First-principles data

Calculations on the (115) Mg5Pt11Ge2 surface in P4/mmm with r2SCAN meta-GGA yield a work function of 4.79 eV.
With r2SCAN meta-GGA, we obtain for ZnInAlSnN4 in Pc a shear modulus μ of 79 GPa and an E of 204 GPa.
Calculations on KCa5Sb3 in P4/nmm with r2SCAN+rVV10 yield an area-averaged γ of the equilibrium crystal shape (ECS) of 0.48 J m⁻², a Wulff area ratio A_{hkl}/A_total for the dominant form of 45 %, a flatness of the crystal's equilibrium form of 1.77, an elongation of the Wulff shape of 1, a Wadell sphericity of the Wulff polyhedron of 0.87 and a nanoparticle formation energy (size 5 nm) of -0.829 eV atom⁻¹.
With r2SCAN+rVV10, we obtain for Rb2GdScO4 in P2/c a bulk modulus of 97 GPa.
With HSE06 hybrid DFT, we obtain for Mg3WN4 in Cm an enthalpy of formation of -0.88 eV atom⁻¹.
With r2SCAN meta-GGA, we obtain for Nb2PSe2 in R3m a volumetric mass density of 6.19 g/cc, an energy relative to competing phases of 22 meV/atom, a cohesion energy of 5.29 eV atom⁻¹ and an electronic DOS g(EF) of 0.68 per eV per atom.
With r2SCAN+rVV10, we obtain for SiBrCl in Cmcm an enthalpy of formation of -0.91 eV atom⁻¹.
With r2SCAN meta-GGA, we obtain for Ba2CoRuO6 in P63/mmc a volumetric mass density of 6.62 g/cc, an energy relative to competing phases of 51 meV/atom and a cohesion energy of 5.26 eV atom⁻¹.
Calculations on the (01-11) surface of RbSiF5 in P-3m1 with r2SCAN+rVV10 yield a surface energy γ of 0.19 J m⁻².
Calculations on a neutral missing Nb atom in NbPdTe4 in P4/mcc with r2SCAN+rVV10 yield a change in net spin moment caused by a single vacancy of 0.00 Bohr magnetons.
Calculations on the (001) Ti2ZnSb3 surface in P42/nmc with r2SCAN meta-GGA yield a r²SCAN adsorption energy of H of -0.07 eV, a r²SCAN adsorption energy of CH3 of 0.64 eV and an atomic hydrogen adsorption energy minus CH3 adsorption energy from the r²SCAN meta-GGA of -0.71 eV.
With r2SCAN+rVV10, we obtain for Cs2Ag3Cu3Ge8Si6S24 in R3 an enthalpy of formation of -0.54 eV atom⁻¹.